[B3LYP-D4/C-PCM] the second transition state in the aqueous cleavage of the Si-Ge bond of Si(GeH3)(OH)F-GeH3 (a cluster model of SiGe) by F⁻, 3 further explicit waters, etchant at 1 mol/L, associative path; at this point: Si-Ge breaks: d(Si–Ge) for the bond to the leaving group = 3.278 Å, magnitude of the imaginary frequency ν‡ = 32 cm-1